Simulation summary

| Formula | System | Method | Remark | Electric quadrupole coupling constant C_Q of the O-17 nucleus [MHz] | Quadrupole asymmetry parameter η |
|---|---|---|---|---|---|
| low-density a-InGaZnO₄ model with ρ = 5.24 g·cm⁻³ | O atom (bonded to 1 Ga and 3 Zn; 2.95 Å from the defect) at interstitial H (charge +1; as a hydroxyl; nearest metals Ga at 2.5 Å, Zn at 2.7 Å, In at 2.9 Å, Ga at 3.0 Å and In at 3.0 Å) | r²SCAN | such values missed their lab check; a learned potential made the glass | -3.40 | 0.55 |